First-principles data

We ran GGA-PBEsol on Ag3P11 (space group Cm) and found that its m_h* (harmonic average over directions) is 0.321 m₀.

When Ti4PdPtNi2Si4 (space group Pm) is calculated with r²SCAN, the m_h* (harmonic average over directions) is 1.127 m₀.

When AgAuAl2S4 (space group P2221) is calculated with HSE (remark: doubtful), the m_h* (harmonic average over directions) is 0.960 m₀.

When WSSe (space group P3m1) (+0.75% biaxial strain in the (0001) plane) is calculated with GFN1-xTB (tight binding) (remark: doubtful: it relaxed to a cell whose proportions differ from the given one's by over 8%), the m_h* (harmonic average over directions) is 0.748 m₀, the elastic strain energy is 1.396 meV atom⁻¹ and the avg. in-plane stress (+ = tension) is 1.641 GPa.

When In2GaAlP4 (space group R3m) (+1.6% biaxial strain in the (0001) plane) is calculated with LAK, the m_h* (harmonic average over directions) is 0.291 m₀.

We ran GGA-PBEsol on LiNaTa2O6 (space group Amm2) (remark: doubtful) and found that its m_h* (harmonic average over directions) is 1.651 m₀.

We ran r²SCAN on ZnGa2S4 (space group Fd-3m) and found that its m_h* (harmonic average over directions) is 0.693 m₀.

When RbMgCrCl6 (space group P312) is calculated with HLE16 (remark: doubtful), the m_h* (harmonic average over directions) is 5.923 m₀.

When LiCuZnHfS4 (space group P222) (+2% uniaxial strain along [010], other dimensions held) is calculated with r²SCAN, the m_h* (harmonic average over directions) is 1.468 m₀, the elastic strain energy is 1.591 meV atom⁻¹ and the σ (uniaxial, tension positive) is 1.404 GPa.

When Sc3Ga2Al2N7 (space group R3m) is calculated with r²SCAN+SOC, the m_h* (harmonic average over directions) is 0.616 m₀.

We ran r²SCAN on In2Si2O7 (space group C2/m) (-1.6% uniaxial strain along [001]) (remark: doubtful) and found that its m_h* (harmonic average over directions) is 2.220 m₀.

When Mg6GeO8 (space group Fm-3m) (+0.8% biaxial strain in the (001) plane) is calculated with BLYP (remark: doubtful), the m_h* (harmonic average over directions) is 1.251 m₀.

We ran HSE on Tl2AgRhCl6 (space group Fm-3m) (remark: doubtful: two programs disagree under PBEsol) and found that its m_h* (harmonic average over directions) is 1.571 m₀.

When C7H5P (space group Pc) is calculated with r²SCAN+D3(BJ) (remark: doubtful), the m_h* (harmonic average over directions) is 2.600 m₀.

We ran r²SCAN on V2OH2F2 (space group C2/c) (+2.4% shear strain between [010] and [001]) (remark: doubtful) and found that its m_h* (harmonic average over directions) is 4.084 m₀.

When Zn2SeO (space group P-4m2) is calculated with PBEsol+U, the m_h* (harmonic average over directions) is 0.569 m₀, the G_H is 36.80 GPa, the polycrystalline Young's modulus (Hill) is 98.00 GPa, the elastic stiffness coefficient c11 is 167.2 GPa and the elastic stiffness coefficient c12 is 72.02 GPa.

We ran WC on SrNiO3 (space group P63mc) (-0.75% biaxial strain in the (11-20) plane) (remark: doubtful) and found that its m_h* (harmonic average over directions) is 3.637 m₀.

We ran AK13 on Cs2Ba2STe2 (space group C2/m) and found that its m_h* (harmonic average over directions) is 1.056 m₀.

When K2Hf2O5 (space group C2/m) is calculated with SCAN+rVV10 (remark: doubtful), the m_h* (harmonic average over directions) is 2.464 m₀.

We ran HSE on SrTa2O6 (space group P-31m) (remark: doubtful) and found that its m_h* (harmonic average over directions) is 4.707 m₀.

When Be3Cd3SeTe5 (space group P3m1) is calculated with r²SCAN, the m_h* (harmonic average over directions) is 0.388 m₀, the G_H is 21.31 GPa, the polycrystalline Young's modulus (Hill) is 55.81 GPa, the elastic stiffness coefficient c11 is 74.39 GPa and the elastic stiffness coefficient c12 is 32.12 GPa.

We ran r²SCAN on Ca2SnO4 (space group Pbam) (+1.5% biaxial strain in the (010) plane) (remark: doubtful) and found that its m_h* (harmonic average over directions) is 2.004 m₀.

When C17H22B10 (space group P-1) (at 1.5 GPa) is calculated with r²SCAN+D3(BJ), the m_h* (harmonic average over directions) is 3.278 m₀.

When C5H4F2OS2 (space group C2/c) is calculated with DFT-LDA (remark: doubtful), the m_h* (harmonic average over directions) is 3.566 m₀.